Simulation summary

Calculations on tetragonal Ge2SiO6 (space group P42/mnm) (compare: mixture) with RPBE yield a V_RPBE of 9.37 A^3/atom and an energy of formation E_f at the RPBE level of -1.691 eV/atom.
Calculations on orthorhombic TiSbO2 (space group Cmc21) with r2SCAN+U+rVV10 yield an E_f of -2.43 eV/atom.
Calculations on hexagonal InMo2N3 (space group P63/mmc) with r2SCAN meta-GGA yield a net magnetization of 0.00 Bohr magnetons per atom.
Calculations on orthorhombic AlWO5 (space group Pmm2) with r2SCAN+rVV10 yield an E_f of -2.38 eV/atom.
With PBEsol+DMFT at 600 K with a fixed double counting, paramagnetic, we obtain for Li4SrLa3V6O18 (space group P4/mmm) (double counting: fixed, bands: pbesol, kelvin: 600) a DMFT gap in the paramagnetic phase of 0.0 eV, a ratio of the DMFT effective mass to the band mass of 2.28, a DMFT Sommerfeld coefficient Cel/T per formula unit of 86.1 mJ/(mol K²), a maximum single-axis long-lived local moment of the paramagnetic phase from DMFT of 1.03 μ_B and a largest DMFT instantaneous local moment m_inst along the spin quantisation axis of 1.82 μ_B.
Calculations on orthorhombic Ba2HgF6 (space group Cmce) with r2SCAN meta-GGA yield an E_f of -3.30 eV/atom.
Calculations on Ba2GaGe2 (space group Cmcm) with r2SCAN meta-GGA yield an E_f of -0.65 eV/atom.
Calculations on tetragonal NiPd2Zn (space group P4/mmm) with r2SCAN meta-GGA yield a density of 10.42 g/cc, a decomposition energy ΔEd (compound minus competing phases) of 83 meV atom⁻¹, a cohesive energy of 3.86 eV/atom and an electronic DOS g(EF) of 0.51 per eV per atom.